Simulation summary

[transition-state theory on optB88-vdW//r2SCAN+rVV10] bare amorphous HfO2, reaction [C6H5N]H* + Hf(NMe2)4 → [C6H5N]Hf(NMe2)3* + HNMe2 (Hf(NMe2)4 = tetrakis(dimethylamido)hafnium) at a full inhibitor layer of aniline (bound by aniline → C6H6N* + H*; 1.7 per nm²), less one molecule per cell,, 1.19 nm² cell, gas at 10 Pa (remark: not checked against measurements; one patch of a glass that a learned potential made; the reference layer relaxed to a lower form; with estimated vibrations): log10[k(250 °C)/s⁻¹] for the adsorbed precursor state reacting = 1.5